| crystal | symmetry | system | method | remark | result |
|---|---|---|---|---|---|
| β-Si3N4 | - | Ge_Si-H_i associate, μ_tot(q = -2) = 1 μB, μ_tot(q = -3) = 0 μB, q = -2 in a metastable atomic configuration | r2SCAN + one-dimensional multiphonon theory with HSE06 coupling | it has rearranged away from the named sites; one charge is never the lowest (negative U); the pair isn't bound at some charges; from an extrapolated curve; other routes probably dominate; such values missed their lab check badly, and real capture can be far faster | direct multiphonon-emission cross section for valence-band hole capture at 300 K, q = -3 1e-24 cm² |
| bixbyite In2O3 | Ia-3 | Re on In's site, on the In site with 6 O neighbours at a mean 2.18 Å, net spin 2 μB at charge +2 and 3 μB at charge +1, in a metastable form at charge +2 | HSE06 + one-dimensional multiphonon theory | other routes probably dominate; such values missed their lab check badly, and real capture can be far faster | direct non-radiative multiphonon capture cross-section for electrons at 300 K, defect initially in charge state +2 9.7e-17 cm²; direct non-radiative multiphonon capture cross-section for electrons at 150 K, defect initially in charge state +2 2.1e-16 cm²; direct non-radiative multiphonon capture cross-section for electrons at 450 K, defect initially in charge state +2 5.8e-17 cm²; electron capture coefficient Cn at 300 K by direct multiphonon capture, initial charge state +2 2.4e-09 cm³/s; thermal activation energy of σn near 300 K, electron capture at q = +2 -0.03 eV |
| 4H-SiC | P63mc | Mg_Si-H_i associate, quasi-cubic Si site, spin moment 1 μB in charge state 0 and 0 μB in charge state -1 | HSE06 + one-dimensional multiphonon theory | from an extrapolated curve; near or past the s-wave limit, so it only shows fast capture; such values missed their lab check badly, and real capture can be far faster | direct multiphonon-emission cross section for valence-band hole capture at 300 K, q = -1 5.3e-14 cm²; direct multiphonon-emission cross section for valence-band hole capture at 150 K, q = -1 9.4e-14 cm²; direct multiphonon-emission cross section for valence-band hole capture at 450 K, q = -1 4.3e-14 cm²; hole trapping coefficient at 300 K via direct multiphonon emission, trap charge state -1 prior to capture 4.8e-07 cm³/s; local Arrhenius activation energy of the cross-section for capturing a hole at charge -1, near 300 K -0.02 eV |
| monoclinic HfO2 | P21/c | N on O's site next to N on O's site, on the O site with 3 Hf neighbours at a mean 2.08 Å and the O site with 3 Hf neighbours at a mean 2.08 Å, net spin 1 μB at charge +3 and 2 μB at charge +2, in a metastable form at charge +2 | HISS + one-dimensional multiphonon theory with HSE06 coupling | it has rearranged away from the named sites; the host also self-traps holes; the repulsion is overstated; depends on where the coupling is taken; such values missed their lab check badly, and real capture can be far faster | direct multiphonon-emission cross section for valence-band hole capture at 300 K, q = +2 1.3e-22 cm² |
| 2H-AlN | - | As_N defect, total spin moment of 2 μB in the +2 charge state and 1 μB in the +1 charge state | r2SCAN + one-dimensional multiphonon theory with HSE06 coupling | the spin is unsure; other routes probably dominate; such values missed their lab check badly, and real capture can be far faster | direct multiphonon-emission cross section for valence-band hole capture at 300 K, q = +1 4e-22 cm² |
| beta-Ga2O3 | C2/m | Zr_Ga-V_Ga associate, at Ga sites with 4 O neighbors (average 1.84 Å) and 4 O neighbors (average 1.84 Å), spin moment 1 μB in the +1 charge state and 2 μB in the 0 charge state, with the +1 charge state in a metastable structure | DD-r2SCAN + one-dimensional multiphonon theory with HSE06 coupling | it has rearranged away from the named sites; one charge is never the lowest (negative U); may be a broken-symmetry spin state; the host also self-traps holes; its two charges lie on unlike sites; from an extrapolated curve; near or past the s-wave limit, so it only shows fast capture; such values missed their lab check badly, and real capture can be far faster | direct multiphonon-emission cross section for valence-band hole capture at 300 K, q = 0 2e-14 cm² |
| α-Al2O3 | - | Ta_Al defect, total spin moment of 1 μB in the +1 charge state and 2 μB in the 0 charge state | DD-r2SCAN + one-dimensional multiphonon theory with HSE06 coupling | other routes probably dominate; depends on where the coupling is taken; such values missed their lab check badly, and real capture can be far faster | direct non-radiative multiphonon capture cross-section for electrons at 300 K, defect initially in charge state +1 4.2e-22 cm² |
| diamond cubic Si | - | Au_Si-Na_i associate, μ_tot(q = 0) = 0 μB, μ_tot(q = -1) = 1 μB, q = 0 in a metastable atomic configuration | DD-r2SCAN + one-dimensional multiphonon theory with HSE06 coupling | the spin is unsure; a lower electronic state was found; the carrier changes its orbital on the way; other routes probably dominate; such values missed their lab check badly, and real capture can be far faster | direct non-radiative multiphonon capture cross-section for electrons at 300 K, defect initially in charge state 0 9.5e-21 cm² |
| rutile TiO2 | P42/mnm | Tc_Ti defect, total spin moment of 0 μB in the +3 charge state and 1 μB in the +2 charge state | DD-r2SCAN + one-dimensional multiphonon theory with HSE06 coupling | depends on the cell's size; other routes probably dominate; such values missed their lab check badly, and real capture can be far faster | direct non-radiative multiphonon capture cross-section for electrons at 300 K, defect initially in charge state +3 4.6e-21 cm² |
| rutile SnO2 | - | Cu_Sn defect, total spin moment of 2 μB in the -1 charge state and 1 μB in the -2 charge state | HSE06 + one-dimensional multiphonon theory | depends on where the coupling is taken; such values missed their lab check badly, and real capture can be far faster | direct non-radiative multiphonon capture cross-section for electrons at 300 K, defect initially in charge state -1 4.1e-21 cm²; direct non-radiative multiphonon capture cross-section for electrons at 150 K, defect initially in charge state -1 1.5e-21 cm²; direct non-radiative multiphonon capture cross-section for electrons at 450 K, defect initially in charge state -1 6.5e-21 cm²; electron capture coefficient Cn at 300 K by direct multiphonon capture, initial charge state -1 9.9e-14 cm³/s; thermal activation energy of σn near 300 K, electron capture at q = -1 0.03 eV |
| wurtzite GaN | - | Fe_Ga-V_N associate, total spin moment of 4 μB in the +2 charge state and 5 μB in the +1 charge state | DD-r2SCAN + one-dimensional multiphonon theory with HSE06 coupling | other routes probably dominate; such values missed their lab check badly, and real capture can be far faster | direct non-radiative multiphonon capture cross-section for electrons at 300 K, defect initially in charge state +2 1.1e-20 cm² |
| alpha-quartz SiO2 | P3221 | interstitial F, net spin 0 μB at charge +1 and 1 μB at charge 0, in a metastable form at charge 0 | DD-r2SCAN + one-dimensional multiphonon theory with HSE06 coupling | the same atoms are lower as another defect; a lower electronic state was found; such values missed their lab check badly, and real capture can be far faster | direct multiphonon-emission cross section for valence-band hole capture at 300 K, q = 0 7.2e-17 cm² |